r2SCAN+rVV10 gives Be:HfO₂ in the non-polar Pbcn phase, with Be on 6.25% of cation sites and compensating V_O on 3.12% of O sites (zero pressure, one Hf₃₀Be₂O₆₂ SQS) (remark: not checked against measurements) a pseudocubic short-axis length of 4.968 Å, a pseudocubic lattice parameter bpc, with apc ≤ bpc ≤ cpc of 5.159 Å and a maximum pseudocubic lattice parameter of 5.606 Å.

GGA-PBEsol predicts that wurtzite GaN with Zn on 12.5% of the cation sites and Ti on 12.5% of the cation sites (stress-free, one quasi-random Ga36Zn6Ti6N48 cell, uniform polarization reversal through the layered hexagonal structure) (remark: the same calculation in r2SCAN+rVV10 missed its lab check; real films switch at far lower fields) has a forward intrinsic coercive field (maximum-slope estimate from the switching path) of 26.8 MV/cm and an Ec (intrinsic, max. path slope, backward) of 27.7 MV/cm.

LAK on r2SCAN geometries gives InGaZnO4 (R3m) with Ce on 25% of the In sites (3.1×10²¹ cm⁻³) (crystal with Ga and Zn in separate layers, periodic array of neutral dopants, at the undoped r2SCAN lattice, no spin-orbit coupling) (remark: the same calculation in HSE06 missed its lab check; dopant states pin the Fermi level, so the carrier count is an estimate) an electron optical mass parallel to c for the rigid-band host at equal carrier concentration of 0.341 m_0 and a free-carrier optical mass for light polarized perpendicular to c (rigid-band host, equal electron concentration) of 0.339 m_0.

transition-state theory on rev-vdW-DF2//r2SCAN+rVV10 predicts that the reaction C4H9S* → C4H8 + SH* at a full inhibitor layer of butanethiol (bound by BuSH → C4H9S* + ½ H2; 6.1 per nm²) on clean copper (111) surface (1.48 nm² supercell) (remark: r2SCAN+rVV10 missed its lab check on layers' densities and losses; a higher saddle may lie on the way; its electronic state is in doubt; with estimated vibrations) has a forward activation energy from the Arrhenius equation at 250 °C of 2.00 eV and a 250 °C rate constant in the forward direction, as log10(k/s⁻¹) of -6.3.